Calculated properties

adsorbed HCl splitting into Cl* and H* on Si-terminated MnP-type RhSi(011) (cell axes ordered b < a < c) by harmonic transition-state theory on rev-vdW-DF2 (remark: this method missed its lab check on barriers) -> log10 k$_{fwd}$ (s⁻¹) at 200 °C 11.5, log10 k$_{fwd}$ (s⁻¹) at 300 °C 11.6, log10 k$_{fwd}$ (s⁻¹) at 400 °C 11.7, log10(k$_{rev}$/s⁻¹) at 300 °C, per site at unit coverages 1.5, log10 γ at 300 °C, γ = reaction probability per gas-surface collision -0.2
reaction AlCpCl2* → AlCpCl* + Cl* on Al/Co-terminated CoAl(110) by harmonic transition-state theory on RPBE//rev-vdW-DF2 -> log10 k$_{fwd}$ (s⁻¹) at 200 °C 11.3, log10 k$_{fwd}$ (s⁻¹) at 300 °C 11.6, log10 k$_{fwd}$ (s⁻¹) at 400 °C 11.7, log10(k$_{rev}$/s⁻¹) at 300 °C, per site at unit coverages 10.1, log10 γ at 300 °C, γ = reaction probability per gas-surface collision 0.0